transition-state theory on r2SCAN+rVV10 run on bare Ru(0001), reaction TiCl4 → TiCl3* + Cl* at a full inhibitor layer of butanethiol (bound by BuSH → C4H9S* + ½ H2; 5.7 per nm²), less one molecule per cell,, 1.57 nm² cell, gas at 10 Pa (remark: not checked against measurements; each molecule is taken to wait as the bound ion; from a constrained structure, not a true saddle; the adsorbed precursor is ionized, so this holds only at about one per cell; the inhibitors move aside, over an unknown barrier; the product can fall back, so it assumes a further step that takes 1 s; the top may be a constrained point on the way into the layer; with estimated vibrations) finished: log10 of the net rate per site in s⁻¹, ignoring competing reactions (150 °C) = -2.1, log10 of the net rate per site in s⁻¹, ignoring competing reactions (250 °C) = -4.0, log10 of the net rate per site in s⁻¹, ignoring competing reactions (350 °C) = -5.4
transition-state theory on ωB97M-V//r2SCAN+rVV10 run on amorphous HfO2 film surface with an areal OH density of 6.7/nm², reaction O-H* + HfCpCl3 → O-Hf(C5H5)Cl2* + HCl (HfCpCl3 = trichloro(cyclopentadienyl)hafnium) at a full inhibitor layer of bis(dimethylamino)dimethylsilane (bound by SiMe2(NMe2)2 + H* → SiC4H12N* + C2H7N; 1.7 per nm²), less one molecule per cell,, 1.19 nm² cell, gas at 10 Pa (remark: not checked against measurements; from a constrained structure, not a true saddle; one patch of a glass that a learned potential made; the separated products may be too high; with estimated vibrations) finished: log10 of the net rate per site in s⁻¹, ignoring competing reactions (150 °C) = 4.1, log10 of the net rate per site in s⁻¹, ignoring competing reactions (250 °C) = 4.1, log10 of the net rate per site in s⁻¹, ignoring competing reactions (350 °C) = 3.9